zinc selenide (ZnSe), (10$\bar{1}$0)-oriented slab, about 14 Å thick by PBE => ionization potential 5.71 eV
ordered Zr$_{0.5}$Ti$_{0.5}$S$_{3}$, ultrathin sheet by LDA (remark: doubtful: it includes the strain energy of another functional's geometry) => energy of mixing from TiS3 and ZrS3 as such sheets 18.18 meV/atom
VTaC2 (P4/mmm), O substituting for C (next to 4 Ta and 2 V), 1 in 16 by PBEsol => density of states within about 0.4 eV of the Fermi level 0.481 states/eV per atom
bcc Rb by PBEsol => density of states within about 0.4 eV of the Fermi level 0.905 states/eV per atom
HfSSe (P-6m2) by PBE => density of states within about 0.4 eV of the Fermi level 0.220 states/eV per atom
(010)-oriented Cd₃SSeTe surface (Cm), t_film = 8.8 Å by PBE => ionization potential 5.66 eV
InAlPAs (Cm) by PET-OMAD-S+D3(BJ) (machine-learned potential) => volume 23.4 Å³ per atom
magnesium zinc oxide (Mg$_{2}$ZnO$_{3}$) (C2/m), (010) facet, 13.6 Å film by rigid-ion Morse (force field) => surface energy 1.99 J/m²
tetragonal SiS$_{2}$ (I$\bar{4}$2d), neutral S vacancy (VS), 24-atom cell by PBE => mean outward shift of the defect site's first shell of neighbours -0.346 Å, largest shift of a host atom 0.519 Å
copper gallium aluminum selenide (Cu$_{2}$GaAlSe$_{4}$) (I$\bar{4}$), neutral Ga vacancy (VGa), 40-atom cell, from the pure elements by PET-MAD-S 1.6 (machine-learned potential) => formation energy 2.52 eV
SiSeS (I2$_{1}$2$_{1}$2$_{1}$) by PET-OMat-S (machine-learned potential) => energy of mixing from SiS2 and SiSe2 in the I-42d structure 6.530 meV/atom
Ru2NiAl3 (Cmmm), Au substituting for Ru, under +0.75% of biaxial strain in the (001) plane, 25% Au by LDA (VWN) => density of states within about 0.4 eV of the Fermi level 0.354 states/eV per atom
CSi$_{3}$ (P2$_{1}$/m) by LDA => formation energy 0.67 eV per atom
BiSbTe$_{3}$ (P2/m) by LDA (remark: doubtful: it includes the strain energy of another functional's geometry) => energy of mixing from Bi2Te3 and Sb2Te3 in the R-3m structure 1.838 meV/atom
SnSiO4 (Cmmm) by rigid-ion Morse (force field) => bulk modulus 259 GPa
ZrCuSiAs (P4/nmm) by RPBE => density of states within about 0.4 eV of the Fermi level 0.204 states/eV per atom